DFT results

orthorhombic In$_2$Se$_3$ (No. 44); r2SCAN+rVV10; rms vibrational amplitude of In in the a direction at 298 K: 0.125 Å; √⟨u_b²⟩ of In at 298 K: 0.127 Å; rms thermal displacement of In atoms parallel to c at 298 K: 0.132 Å; rms vibrational amplitude of Se in the a direction at 298 K: 0.153 Å; √⟨u_b²⟩ of Se at 298 K: 0.126 Å; rms thermal displacement of Se atoms parallel to c at 298 K: 0.122 Å
monoclinic Sr$_4$Te$_3$Se (No. 13); r2SCAN+rVV10; rms vibrational amplitude of Se in the a direction at 298 K: 0.105 Å; √⟨u_b²⟩ of Se at 298 K: 0.105 Å; rms thermal displacement of Se atoms parallel to c at 298 K: 0.105 Å
monoclinic C$_8$H$_{10}$O$_8$P$_2$U (No. 14); r2SCAN+rVV10; rms vibrational amplitude of C in the a direction at 298 K: 0.116 Å; √⟨u_b²⟩ of C at 298 K: 0.139 Å; rms thermal displacement of C atoms parallel to c at 298 K: 0.143 Å; rms vibrational amplitude of P in the a direction at 298 K: 0.105 Å; √⟨u_b²⟩ of P at 298 K: 0.131 Å; rms thermal displacement of P atoms parallel to c at 298 K: 0.119 Å
monoclinic Mn$_2$VSe$_6$ (No. 12); r2SCAN+rVV10; rms vibrational amplitude of Mn in the a direction at 298 K: 0.108 Å; √⟨u_b²⟩ of Mn at 298 K: 0.086 Å; rms thermal displacement of Mn atoms parallel to c at 298 K: 0.108 Å; rms vibrational amplitude of V in the a direction at 298 K: 0.121 Å; √⟨u_b²⟩ of V at 298 K: 0.104 Å; rms thermal displacement of V atoms parallel to c at 298 K: 0.129 Å
hexagonal K$_3$Si(NO$_3$)F$_6$ (No. 194); r2SCAN; rms thermal displacement of K atoms parallel to c at 298 K: 0.163 Å; u$_{rms}$ of K perpendicular to c at 298 K: 0.136 Å; rms thermal displacement of Si atoms parallel to c at 298 K: 0.114 Å; u$_{rms}$ of Si perpendicular to c at 298 K: 0.116 Å; rms thermal displacement of N atoms parallel to c at 298 K: 0.128 Å; u$_{rms}$ of N perpendicular to c at 298 K: 0.125 Å
rhombohedral DyOF; r2SCAN; rms thermal displacement of Dy atoms parallel to c at 298 K: 0.062 Å; u$_{rms}$ of Dy perpendicular to c at 298 K: 0.061 Å; rms thermal displacement of O atoms parallel to c at 298 K: 0.074 Å; u$_{rms}$ of O perpendicular to c at 298 K: 0.071 Å; rms thermal displacement of F atoms parallel to c at 298 K: 0.083 Å; u$_{rms}$ of F perpendicular to c at 298 K: 0.088 Å
monoclinic Cs$_2$S$_2$O$_3$·H$_2$O (No. 12); r2SCAN; rms vibrational amplitude of S in the a direction at 298 K: 0.154 Å; √⟨u_b²⟩ of S at 298 K: 0.143 Å; rms thermal displacement of S atoms parallel to c at 298 K: 0.135 Å; rms vibrational amplitude of O in the a direction at 298 K: 0.174 Å; √⟨u_b²⟩ of O at 298 K: 0.167 Å; rms thermal displacement of O atoms parallel to c at 298 K: 0.190 Å
orthorhombic NaScCl$_4$ (No. 60); r2SCAN+rVV10; rms vibrational amplitude of Cl in the a direction at 298 K: 0.162 Å; √⟨u_b²⟩ of Cl at 298 K: 0.151 Å; rms thermal displacement of Cl atoms parallel to c at 298 K: 0.152 Å